Computed values

BaGe on 3C-SiC(001) by r2SCAN with HSE06 band edges (remark: this method failed its lab check) => n-SBH 0.20 eV, p-SBH 2.02 eV
Ir(111)/W-terminated WC(0001) (tungsten carbide structure) interface by r2SCAN+rVV10 => interlayer distance at the interface 2.16 Å